Calculated properties

α-quartz SiO2(0001) with 9.7 geminal silanols per nm², etch step (*O)SiF3 + H(g) → *OH + SiF3(g) (H• breaking the last Si-O back bond, from the O side; once the site has reacted with 1 HF), 1.44 nm² cell
functional: r²SCAN+rVV10
remark: not checked against measurements
net energy change from isolated reactants to isolated products: 0.81 eV

ferroelectric orthorhombic HfO2, C-for-O substitution next to an O vacancy, charge +3, spin 1/2, on the O site with 3 Hf at a mean 2.10 Å and the O site with 4 Hf at a mean 2.18 Å, about C1 symmetry, nucleus: O with 1 C at 1.40 Å and 3 Hf at 2.07 to 2.61 Å, 1.4 Å from the atom with the most spin
functional: HSE
remark: the electron may be partly the host's own
l = 1 component of the spin population in the atom's PAW sphere: 0.076 electrons